At the HISS+SOC level, K2GaYO4 (P2/m, monoclinic) (in the K2GaInO4 lattice) shows a lowest optical-branch frequency at the BZ center (negative for an imaginary mode) of 110.4 cm^-1.

According to DFT (r2SCAN), K2BaTa2O7 (I4/mmm, tetragonal) (pressure: 4 GPa) has a lowest optical-branch frequency at the BZ center (negative for an imaginary mode) of 72.50 cm^-1.

According to PET-OMAD-S (machine-learned potential), Ta2Co (I4/mcm, tetragonal) has a lowest optical-branch frequency at the BZ center (negative for an imaginary mode) of 95.41 cm^-1.

According to DFT (r2SCAN), Ba3Sn2O7 (Cmmm, orthorhombic) has a lowest optical-branch frequency at the BZ center (negative for an imaginary mode) of 28.01 cm^-1, a direction-averaged optical dielectric constant of 4.087 and an isotropically averaged refractive index n(λ → ∞) of 2.022.

At the hybrid DFT (HSE06) level, In2S (indium(I) sulfide) (Cmcm, orthorhombic) shows a lowest optical-branch frequency at the BZ center (negative for an imaginary mode) of -35.35 cm^-1.

At the DFT (PBEsol) level, HfTa2CN2 (I4mm, tetragonal) shows a lowest optical-branch frequency at the BZ center (negative for an imaginary mode) of 109.2 cm^-1.

According to PET-MAD-S 1.6 (machine-learned potential), Nb3Ta (Fm-3m) has a lowest optical-branch frequency at the BZ center (negative for an imaginary mode) of 111.2 cm^-1.

According to hybrid DFT (HSE06), ZrIrCoAl (F-43m, cubic) has a lowest optical-branch frequency at the BZ center (negative for an imaginary mode) of 166.4 cm^-1.

According to DFT (r2SCAN), BaSeBr (Immm, orthorhombic) (under uniaxial strain of -4.5% in the [010] direction, other dimensions fixed) has a lowest optical-branch frequency at the BZ center (negative for an imaginary mode) of 44.42 cm^-1, a direction-averaged optical dielectric constant of 3.779 and an isotropically averaged refractive index n(λ → ∞) of 1.944.

According to DFT (PBEsol), SnZrCl6 (R-3, rhombohedral) has a lowest optical-branch frequency at the BZ center (negative for an imaginary mode) of 52.24 cm^-1, a direction-averaged optical dielectric constant of 4.824 and an isotropically averaged refractive index n(λ → ∞) of 2.196.

At the HISS level, BaCuGa (P-6m2, hexagonal) shows a lowest optical-branch frequency at the BZ center (negative for an imaginary mode) of 91.11 cm^-1.

According to DFT (PBEsol), BaCaGa4O8 (Imm2) (at 5 GPa) has a lowest optical-branch frequency at the BZ center (negative for an imaginary mode) of 92.82 cm^-1, a direction-averaged optical dielectric constant of 3.662 and an isotropically averaged refractive index n(λ → ∞) of 1.913.

According to DFT (r2SCAN), FrTl2NbS4 (I-42m) (+0.8% uniaxial strain along [110]) has a lowest optical-branch frequency at the BZ center (negative for an imaginary mode) of 25.47 cm^-1, a direction-averaged optical dielectric constant of 5.035 and an isotropically averaged refractive index n(λ → ∞) of 2.244.

At the HISS+SOC level, Be2CdZnTe4 (P3m1, trigonal) shows a lowest optical-branch frequency at the BZ center (negative for an imaginary mode) of 32.21 cm^-1.

According to PET-OMAD-S (machine-learned potential), MgYAu2Cd2 (P-3m1, trigonal) has a lowest optical-branch frequency at the BZ center (negative for an imaginary mode) of 49.60 cm^-1.

According to SevenNet-0 (machine-learned potential), YZn5Sb (P4/mmm, tetragonal) has a lowest optical-branch frequency at the BZ center (negative for an imaginary mode) of -72.44 cm^-1.

At the DFT (PBEsol) level, SrAsH (P21/m, monoclinic) ((010)-plane biaxial strain: -0.8%) shows a lowest optical-branch frequency at the BZ center (negative for an imaginary mode) of 60.57 cm^-1.

According to MACE-MPA-0 (machine-learned potential), Ta4WRu (P4/mmm, tetragonal) has a lowest optical-branch frequency at the BZ center (negative for an imaginary mode) of 69.99 cm^-1.

At the DFT (PBEsol) level, Ga2AlN3 (I-4m2) shows a lowest optical-branch frequency at the BZ center (negative for an imaginary mode) of 173.6 cm^-1, a κl,avg (300 K) of 115.2 W/(m·K), a lattice thermal conductivity κ⊥ (normal to c) at 300 K of 131.7 W/(m·K) and an average κL at 300 K (isotopically pure) of 125.9 W/(m·K).

According to hybrid DFT (HSE06), Y2BiO2 (I4/mmm, tetragonal) ((100)-plane biaxial strain: -2.4%) has a lowest optical-branch frequency at the BZ center (negative for an imaginary mode) of 66.12 cm^-1.

At the DFT (r2SCAN) level, Pb2Hg4Se3S3 (P1, triclinic) shows a lowest optical-branch frequency at the BZ center (negative for an imaginary mode) of 14.98 cm^-1, a direction-averaged optical dielectric constant of 8.547 and an isotropically averaged refractive index n(λ → ∞) of 2.924.

At the DFT (PBEsol) level, RbLiCdF6 (P312, trigonal) (remark: doubtful: a missing or small moment may come from starting with too little spin, or none) shows a lowest optical-branch frequency at the BZ center (negative for an imaginary mode) of 64.79 cm^-1.

According to DFT (r2SCAN), L10 NiPt (P4/mmm) has a lowest optical-branch frequency at the BZ center (negative for an imaginary mode) of 176.0 cm^-1.

According to PET-MAD-S 1.6 (machine-learned potential), BeCdSSe (R3m, rhombohedral) has a lowest optical-branch frequency at the BZ center (negative for an imaginary mode) of 80.74 cm^-1, a κl,avg (300 K) of 4.157 W/(m·K), a lattice thermal conductivity κ⊥ (normal to c) at 300 K of 3.495 W/(m·K), a lattice thermal conductivity in the c direction at 300 K of 5.482 W/(m·K) and an average κL at 300 K (isotopically pure) of 4.267 W/(m·K).